{"compound": "monoclinic HfO2", "space_group": "P21/c", "system": "Si on Hf's site next to W on Hf's site, charge 0, spin 1, about C1 symmetry, nucleus: W with 7 O at 2.03 to 2.36 Å, part of the defect and with the most spin", "method": "DD-PBE0 on HSE06 geometries", "net spin on the atom (in its Voronoi cell) [electrons]": 1.518}
{"compound": "4H-SiC", "space_group": "#186", "system": "palladium at the silicon position, 4H polytype, charge 0, spin 1, on the hexagonal site of Si, about Cs symmetry, nucleus: Pd with 4 C at 2.03 to 2.10 Å, part of the defect and with the most spin", "method": "hybrid DFT (HSE06)", "remark": "the ground state is unsure", "net spin on the atom (in its Voronoi cell) [electrons]": 0.594, "net s spin on the atom (in its PAW sphere) [electrons]": -0.003, "net p spin on the atom (in its PAW sphere) [electrons]": 0.073, "net d spin on the atom (in its PAW sphere) [electrons]": 0.406, "net f spin on the atom (in its PAW sphere) [electrons]": 0.001}